SrMgCu<sub>2</sub>Ag<sub>2</sub> intermetallic (P-3m1), on the lattice of SrMgCu2Zn2 by PET-OMAD-S (machine-learned potential) (remark: without LO-TO splitting) → highest Γ-point phonon frequency 241 cm^-1
copper manganese iodide Cu<sub>2</sub>MnI<sub>4</sub> (I-42m) by PBEsol → mass per unit volume 5.412 g/cc, mean distance to the closest neighbouring atom 2.589 Å, unit-cell parameter a 5.970 Å, c lattice constant 11.88 Å, average distance from the Mn site to its 4 nearest neighbors 2.659 Å
calcium tin copper arsenide Ca<sub>3</sub>Sn<sub>2</sub>Cu<sub>2</sub>As<sub>4</sub> (P-3m1) by PBEsol → mean atomic volume 23 Å3/atom
Hg2 Mg3 S2 Te3 (Imm2) by BEEF-vdW → hole effective mass m<sub>h</sub>* harmonically averaged over directions 0.209 mₑ